Mg4CdZnO6 (P-3m1), -1% uniaxial strain along [11-20] / DFT (LDA) / calculated band gap Eg 2.0 eV
titanium cobalt tin silicide (Ti3Co3SnSi2) (P-62m) / SCAN / calculated band gap Eg 0.0 eV
Y4Sb2Te3 (P-43m), pressure: 4 GPa / PBE0 / calculated band gap Eg 0.0 eV
β-quartz SiO2, +1% (10-10) biaxial strain / HSE06@PBE / calculated band gap Eg 7.5 eV [lab value: unstrained SiO2 (α-quartz, P3121): band gap 8.9 eV]